RbKSc$_2$As$_2$O in I4mm, no. 107 by r2SCAN+D3(BJ)-ATM (remark: doubtful: it includes the strain energy of another functional's geometry) → formation energy -1.74 eV/atom
KAuCdS$_2$ in P2/c, no. 13 by r²SCAN → formation energy -0.86 eV/atom
Zr$_6$ZnBi$_2$ in P$\bar{6}$2m, no. 189 by optB88-vdW (remark: doubtful: it includes the strain energy of another functional's geometry) → formation energy -0.31 eV/atom
Ta2NbAsP2 in Amm2 by OFR2 (remark: doubtful: it includes the strain energy of another functional's geometry) → formation energy -0.87 eV/atom